Calculated properties

Crystal; Theory; Remark; Thermochemical threshold energy at 0 K [eV]
the gas-phase dissociative ionization e⁻ + TiCl(OH) → Ti(OH) + Cl⁺ + 2 e⁻; CCSD(T)//ωB97X-D3(BJ); "not checked against measurements; a ground state's spin is unsure"; 18.25
gas-phase electron-impact dissociative ionization e + CClBr3 → CBr3⁺ + Cl + 2e; r2SCAN-D4//ωB97X-D3(BJ); -; 10.51
gas-phase dissociative ionization e⁻ + MgH(NMe2) → Mg(NMe2) + H⁺ + 2 e⁻; B2GP-PLYP-D3(BJ)//ωB97X-D3(BJ); not checked against measurements; 16.43
gas-phase electron-impact dissociative ionization e + GeFBr2 → GeBr2⁺ + F + 2e; r2SCAN-D4//ωB97X-D3(BJ); not checked against measurements; 12.94
gas-phase dissociative electron attachment e⁻ + GaMe(NHMe) → Ga(NHMe) + CH3⁻; B2GP-PLYP-D3(BJ)//ωB97X-D3(BJ); not checked against measurements; 1.16
CH + Cl⁻ channel of DEA to gaseous CHCl; B2GP-PLYP-D3(BJ)//ωB97X-D3(BJ); "not checked against measurements; a ground state's spin is unsure"; 0.41
gas-phase dissociative ionization e⁻ + GeHEt → GeEt⁺ + H + 2 e⁻; CCSD(T)//ωB97X-D3(BJ); not checked against measurements; 9.80
the gas-phase ion-pair formation e⁻ + Cu(O2CH)2 → Cu(O2CH)⁺ + O2CH⁻ + e⁻; PBE0-D3(BJ)//ωB97X-D3(BJ); not checked against measurements; 9.02
dissociative (e,2e) ionization of gas-phase GaCl(OH)2 to OH⁺ and neutral GaCl(OH); CCSD(T)//ωB97X-D3(BJ); not checked against measurements; 17.32
electron-induced dipolar dissociation of gaseous SiHBr2 into H⁻ and SiBr2⁺; PBE0-D3(BJ)//ωB97X-D3(BJ); not checked against measurements; 10.60
gas-phase dissociative electron attachment e⁻ + PCl2(OtBu) → PCl(OtBu)⁻ + Cl; B2GP-PLYP-D3(BJ)//ωB97X-D3(BJ); not checked against measurements; 2.40
dissociative (e,2e) ionization of gas-phase Co(CO)(NO)(PH3) to CO⁺ and neutral Co(NO)(PH3); r2SCAN-D4//ωB97X-D3(BJ); not checked against measurements; 15.97